Simulation summary

Compound, Space group, Case, Method, Remark, Substitutional energy [eV]
TiSn₃Se₈, P3̄m1, "antimony at the tin position (Sb_Sn) (site 2 of 2), site fraction 1/9", r²SCAN+rVV10, doubtful: it includes the strain energy of another functional's geometry, 0.9
Ga₆N₅P, Cm, "selenium at the nitrogen position (Se_N) (site 3 of 5), site fraction 1/10", GGA-PBEsol, -, 2.1